Calculated properties

Formula, Case, Functional, Remark, Shortest bond length Ni-C [Å], Longest bond length Ni-C [Å], Bond length Ni-Al (to the surface) [Å], Shortest bond length Ni-Ru (to the surface) [Å], Longest bond length Ni-Ru (to the surface) [Å], Height above the adsorbate-free surface's top heavy atom [Å]
bare RuAl(110) surface, "Ni atom (bonded to 4 C, and to Al and 2 Ru of the surface) of intact adsorbed NiCp2, coverage 1.00 per nm²", r²SCAN+rVV10, "partly dissociated, with a bond stretched by over 18%", 2.01, 2.26, 2.38, 2.48, 2.49, 1.9